Computed values

monoclinic aluminium niobate by r²SCAN -> Frohlich mass (hole) 4.2 mₑ, Fröhlich effective mass for electrons 2.1 mₑ
chalcopyrite magnesium silicon arsenide (space group I-42d, #122) by r²SCAN -> Frohlich mass (hole) 0.34 mₑ, Fröhlich effective mass for electrons 0.35 mₑ
Sc2TiO5 (space group Cmc21) by r²SCAN -> Frohlich mass (hole) 2.1 mₑ, Fröhlich effective mass for electrons 4.5 mₑ
Sr6YAl(BO3)6 (space group R-3, #148) by r²SCAN -> Frohlich mass (hole) 16 mₑ, Fröhlich effective mass for electrons 0.52 mₑ
Cd2Ge2AsP3 (space group C2) by r²SCAN -> Frohlich mass (hole) 0.23 mₑ, Fröhlich effective mass for electrons 0.080 mₑ
CuBS2 (space group I-42d, #122) by r²SCAN -> Frohlich mass (hole) 0.90 mₑ, Fröhlich effective mass for electrons 0.46 mₑ
alpha-Al4SiC4 by r²SCAN -> Frohlich mass (hole) 3.6 mₑ, Fröhlich effective mass for electrons 0.36 mₑ
CaIn2P2 (space group P63/mmc) by r²SCAN -> Frohlich mass (hole) 0.29 mₑ, Fröhlich effective mass for electrons 0.28 mₑ
Zr2O(PO4)2 (space group Cmce) by r²SCAN -> Frohlich mass (hole) 4.3 mₑ, Fröhlich effective mass for electrons 2.7 mₑ
double perovskite barium zinc tungstate by r²SCAN -> Frohlich mass (hole) 1.2 mₑ, Fröhlich effective mass for electrons 1.7 mₑ
ZnAl2Te2Se2 (space group C2) by r²SCAN -> Frohlich mass (hole) 0.69 mₑ, Fröhlich effective mass for electrons 0.24 mₑ
B8 barium monoxide by r²SCAN -> Frohlich mass (hole) 1.0 mₑ, Fröhlich effective mass for electrons 0.59 mₑ